Calculated properties

With rigid-ion Morse (force field), we obtain for cubic strontium titanate (+3% biaxial strain in the (001) plane) an energy relative to the unstrained structure of 15.85 meV/atom and a direction-averaged in-plane stress σip (positive for tension) of 6.684 GPa.
Calculations on Ti2WRu3 (Cmmm, #65) (-1.5% uniaxial strain along [100]) with PET-MAD-S 1.6 (machine-learned potential) yield an energy relative to the unstrained structure of 2.070 meV/atom and a tension-positive uniaxial stress of -2.950 GPa.
Calculations on La4HfTi3O14 (R-3m, #166) (-1.2% biaxial strain in the (0001) plane) with PET-MAD-S 1.6+D3(BJ) (machine-learned potential) yield an energy relative to the unstrained structure of 3.866 meV/atom and a direction-averaged in-plane stress σip (positive for tension) of -4.094 GPa.
With SevenNet-l3i5 (machine-learned potential), we obtain for ordered GeSe0.5Te0.5 (Cm, #8) (+2% biaxial strain in the (010) plane) an energy relative to the unstrained structure of 3.435 meV/atom and a direction-averaged in-plane stress σip (positive for tension) of 1.008 GPa.
Calculations on SnGeSi4N8 (Pm, #6) (+1% biaxial strain in the (001) plane) with GGA-PBE yield an energy relative to the unstrained structure of 2.419 meV/atom and a direction-averaged in-plane stress σip (positive for tension) of 3.323 GPa.
Calculations on 2H-AgInO2 (P63/mmc) (-3% biaxial strain in the (0001) plane, other dimensions held) with DFT-LDA yield an energy relative to the unstrained structure of 22.87 meV/atom and a direction-averaged in-plane stress σip (positive for tension) of -9.106 GPa.
Calculations on BST50 (P4/mmm, #123) (-2.4% uniaxial strain along [100]) with PET-OMAD-S (machine-learned potential) yield an energy relative to the unstrained structure of 6.376 meV/atom and a tension-positive uniaxial stress of -7.095 GPa.
With MACE-MPA-0 (machine-learned potential), we obtain for Li2TaNbO6 (R-3, #148) (+2.4% uniaxial strain along [0001], other dimensions held) an energy relative to the unstrained structure of 4.928 meV/atom and a tension-positive uniaxial stress of 5.937 GPa.
Calculations on ordered Ge0.875Si0.125 (C2/m, #12) (+0.5% biaxial strain in the (001) plane) with DFT-LDA yield an energy relative to the unstrained structure of 0.605 meV/atom and a direction-averaged in-plane stress σip (positive for tension) of 0.892 GPa.
Calculations on ordered AlP0.5As0.5 (P3m1, #156) (+1.5% uniaxial strain along [11-20], other dimensions held) with r²SCAN yield an energy relative to the unstrained structure of 2.316 meV/atom and a tension-positive uniaxial stress of 2.257 GPa.
With GGA-PBE, we obtain for an atomically thin sheet of ordered Ge0.5Sn0.5I2 (+0.75% biaxial strain in its plane) an energy relative to the unstrained structure of 0.412 meV/atom and an average in-plane stress (tensile positive) of 0.179 N/m.
With PET-OMat-S (machine-learned potential), we obtain for InGaAlSb3 (Imm2) (-2% biaxial strain in the (100) plane) an energy relative to the unstrained structure of 6.999 meV/atom and a direction-averaged in-plane stress σip (positive for tension) of -1.768 GPa.